According to r2SCAN, Sn substituting for Ge in Sr3GeN3 (R-3) (1 in 6) has a unit-cell edge length a of 9.719 angstrom, a lattice parameter c of 9.885 angstrom, a mean dopant–neighbour distance over the 3 closest atoms of 2.112 angstrom and a volumetric strain based on volume per atom of 1.750 %.

According to r2SCAN, Vac$_{Ag}^{×}$ (6-fold site) in Ag$_8$In$_3$Sr$_3$ (#12) (cell size N$_{atoms}$ = 28) has a density of states within about 0.4 eV of the Fermi energy of 0.438 states/eV per atom.